DFT results

Task: estimate the r²SCAN + spin-orbit coupling result for Ag2ZnSiTe4 (I-42m, no. 121) (remark: The undoped crystal's own electrons and holes change the coefficient by 10 μV/K or more up to 10¹⁸ per cm³ at 600 K and up to 10¹⁹ at 900 K, and the second set's often at heavier doping and lower temperature too. Those values, of which some even have their sign reversed, hang on the gap, and on giving electrons and holes the same relaxation time. r2SCAN usually makes a gap too narrow. HSE06 gives these bands a gap of 0.75 eV).
Answer: undoped carriers of each sign (300 K) 3.1e+15 per cm³, undoped carriers of each sign (600 K) 4e+17 per cm³ and undoped carriers of each sign (900 K) 3.6e+18 per cm³

Q: What does HSE06 + spin-orbit coupling give for Ga5As3S3 (Pmm2, no. 25)?
A: The undoped carriers of each sign (900 K) is 5.6e+14 per cm³.

Q: What does HSE06 + spin-orbit coupling give for CaBi2Te4 (R-3m, no. 166)?
A: The undoped carriers of each sign (300 K) is 9.4e+16 per cm³, the undoped carriers of each sign (600 K) is 2e+18 per cm³ and the undoped carriers of each sign (900 K) is 8.5e+18 per cm³.

Task: estimate the r²SCAN + spin-orbit coupling result for YNiSb (F-43m) (remark: The undoped crystal's own electrons and holes change the coefficient by 10 μV/K or more up to 10¹⁹ per cm³ at 600 K and up to 10²⁰ at 900 K, and the second set's often at heavier doping and lower temperature too. Those values hang on the gap, and on giving electrons and holes the same relaxation time. HSE06 gives these bands a gap of 0.39 eV).
Answer: undoped carriers of each sign (300 K) 3.6e+16 per cm³, undoped carriers of each sign (600 K) 3.4e+18 per cm³ and undoped carriers of each sign (900 K) 2.1e+19 per cm³

Q: What does r²SCAN + spin-orbit coupling give for CaAl2Si2-type BaCd2As2 (P-3m1, no. 164) (remark: The undoped crystal's own electrons and holes change the coefficient by 10 μV/K or more up to 10¹⁹ per cm³ at 900 K, and the second set's often at heavier doping and lower temperature too. Those values hang on the gap, and on giving electrons and holes the same relaxation time. r2SCAN usually makes a gap too narrow. HSE06 gives these bands a gap of 0.88 eV)?
A: The undoped carriers of each sign (600 K) is 3.2e+16 per cm³ and the undoped carriers of each sign (900 K) is 6.1e+17 per cm³.

Task: estimate the HSE06 + spin-orbit coupling result for K2Mg5Sn3 (I4/mmm, no. 139).
Answer: undoped carriers of each sign (300 K) 1.3e+20 per cm³, undoped carriers of each sign (600 K) 2.6e+20 per cm³ and undoped carriers of each sign (900 K) 3.8e+20 per cm³

Q: What does HSE06 + spin-orbit coupling give for RhSbSe (P213)?
A: The undoped carriers of each sign (600 K) is 3.5e+15 per cm³ and the undoped carriers of each sign (900 K) is 2.8e+17 per cm³.

Q: What does HSE06 + spin-orbit coupling give for SrGaGeH (P3m1, no. 156)?
A: The undoped carriers of each sign (600 K) is 3.4e+15 per cm³ and the undoped carriers of each sign (900 K) is 1.6e+17 per cm³.